We ran PBEsol on rhombohedral TaW [#166] and found that its volume per atom is 17 Å³ per atom.
When monoclinic Sc2InAlN4 [#10] is calculated with PBE, the Debye temperature from elastic constants is 694.6 K.
When cubic Al3GaAs4 [#215] is calculated with r2SCAN, the volume per atom is 23 Å³ per atom.
When a two-dimensional crystal of ZrSn3S7Se is calculated with HSE03, the EA is 5.8 eV.
When cubic Ca3NSb [#221] (lattice parameters set to Ca3NBi values) is calculated with PBEsol, the average electron effective mass is 0.15 m₀.
When Be4CuAl [F-43m] (-3% biaxial strain in the (110) plane) is calculated with PBE (remark: doubtful), the energy relative to the unstrained structure is 18.05 meV atom⁻¹.
We ran r2SCAN on trigonal YInN2 [#164] and found that its calculated minimum direct energy gap is 1.421 eV.
When trigonal Zn2AsBr [#156] is calculated with PET-OMat-S (machine-learned potential), the frequency of the lowest Γ-point optical mode (negative values denote imaginary frequencies) is 41.17 cm-1.